Computed values

- Ba$_{6}$SnGeO$_{2}$ (Fm$\bar{3}$m): WC (remark: doubtful: it includes the strain energy of another functional's geometry) energy relative to the composition-weighted average of Ba$_{3}$SnO and Ba$_{3}$GeO in their Pm$\bar{3}$m forms 2.408 meV per atom